Calculated properties

When the recoil ejection of Ti from the surface of initially clean TiN(100) with 1.4/nm² of its N exchanged for O (outward kick perpendicular to the surface on the Ti atom (4 Ti-N plus 1 Ti-O surface bonds, 0.20 Å below the top atom), 0.71 nm² supercell at 0 K, one trajectory after 8.854 eV recoil) is calculated with r2SCAN molecular dynamics, the greatest force pulling the Ti back is 3.99 eV/Å, the rise of the Ti at the greatest force is 1.42 Å, the angle of its flight from the normal (as the Ti comes clear) is 22 degrees, the kinetic energy of its lateral motion (as the Ti comes clear) is 0.09 eV, the kinetic energy of the slab (as the Ti comes clear) is 0.44 eV and the largest displacement in the slab (as the Ti comes clear) is 0.16 Å.